Compound & Symmetry & lab value & Theory & Remark & Formation energy from the elements [eV per atom] \\
\hline
GeSc$_{2}$Se$_{2}$Te$_{2}$ & P1 & - & DFT (PBEsol) & - & -0.95 \\
CsRbSnBrI$_{5}$ & Imm2 & - & PET-OMAD-S (machine-learned potential) & - & -1.10 \\
potassium sodium arsenide (K$_{2}$NaAs) & P6$_{3}$/mmc & - & PET-MAD-S 1.6 (machine-learned potential) & - & -0.53 \\
thallium bismuth iodide (TlBiI$_{4}$) & Cmmm & - & PET-OMAD-S (machine-learned potential) & - & -0.61 \\
MgPbO2 & P4mm & - & rev-vdW-DF2 & - & -1.85 \\
hafnium titanium silicide (HfTi$_{3}$Si$_{8}$) & Amm2 & - & optB86b-vdW & doubtful: it includes the strain energy of another functional's geometry & -0.57 \\
Hf2Zr4CS5 & P3m1 & - & SevenNet-0 (machine-learned potential) & doubtful: it relaxed to a cell whose proportions differ from the given one's by over 8% & -1.38 \\
nickel silicide (NiSi) & Fm$\bar{3}$m & NiSi (Pnma): formation enthalpy -89.6 kJ/mol (298 K) & DFT (PBEsol) & - & -0.04 \\
SrSc2TiO6 & Pmc21 & - & r2SCAN meta-GGA & doubtful: it includes the strain energy of another functional's geometry & -3.42 \\
cesium platinum cobalt fluoride (CsPtCoF$_{6}$) & Imma & - & PBE+U & - & -2.19 \\
cubic AlLaO$_{3}$ & - & La2Al2O6 (R-3c): formation enthalpy -3588 kJ/mol (298 K) & DFT (PBEsol) & - & -3.40 \\
In2Al3Bi5 & R3m & - & PET-OMat-S (machine-learned potential) & - & 0.09 \\